First-principles data

When a surface Hf atom (bonded to 3 O and 4 F, and to Cl of the adsorbate; 2.1 Å below the adsorbate-free surface's top heavy atom) beside intact adsorbed AlMe2Cl on HfO2(-111) (monoclinic, fluorinated, F coverage 18.3 nm⁻²) (coverage 0.76 per nm²) is calculated with r²SCAN on r²SCAN+rVV10 geometries (remark: the surface is metastable, as it has a lower form; a bond of the surface opens; less sure, as electrons probably drifted into a level that the hole pulls down), the Bader charge of Hf (with the core hole, counting its charge) is 2.79 e.